Simulation summary

Task: estimate the HSE06 result for a (101) film of Ta3WMn2 (about 12 Å thick ({310} on the underlying cubic axes), with Cr for the outermost Mn).
Answer: total magnetic moment per atom 0.3 μB/atom

Task: estimate the HSE06 result for Mo<sub>2</sub>FeB<sub>2</sub> (molybdenum iron boride) (P4/mbm, tetragonal).
Answer: DOS within ~0.4 eV of E<sub>F</sub> 0.377 states/eV per atom, spin polarization near the Fermi level 20.58 % and largest atomic spin magnetic moment 2.857 Bohr magnetons

Q: What does PBEsol give for the (11-20) surface of NaCd4As3 (R-3m) (8.9 Å film)?
A: The surface energy σ is 0.5 J m-2.

Q: What does HSE06 give for zinc substituting for copper (site 1 of 3) in Cu<sub>5</sub>In (Cmmm, orthorhombic) (1 in 30)?
A: The DOS within ~0.4 eV of E<sub>F</sub> is 0.241 states/eV per atom.